Calculated properties

compound  case  functional  remark  result
a free-standing (010) film of 2 cation layers cut from monoclinic (P21/c) HfO2  bare  LDA on r2SCAN+rVV10 geometries  not checked against measurements; it may have no barrier to the lower form; only metastable  γ_surf (mean of both faces) 2.43 J/m^2; energy with respect to the bulk monoclinic (P21/c) phase 1997.8 meV per cation; abs. face-to-face vacuum-level offset 0.01 eV
slab model of the tetragonal Hf0.5Zr0.5O2 (101) surface (P42/nmc, free-standing, 8 cation layers)  indexed on a 3.6 × 3.6 × 5.2 Å cell, Hf and Zr in alternate planes, in-plane lattice relaxed, with areas as cut, bare  one-shot HSE06 on r2SCAN+rVV10 orbitals and geometries  not checked against measurements  γ_surf (mean of both faces) 1.06 J/m^2; energy with respect to the bulk monoclinic (P21/c) phase 313.0 meV per cation; bulk energy of the parent phase with respect to monoclinic P21/c bulk 125.9 meV per cation
slab model of the tetragonal ZrO2 (110) surface (P42/nmc, free-standing, 6 cation layers)  indexed on a 3.6 × 3.6 × 5.2 Å cell, bare  LDA on r2SCAN+rVV10 geometries  not checked against measurements; it may have no barrier to the lower form; only metastable  γ_surf (mean of both faces) 2.15 J/m^2; energy with respect to the bulk monoclinic (P21/c) phase 647.0 meV per cation; abs. face-to-face vacuum-level offset 0.01 eV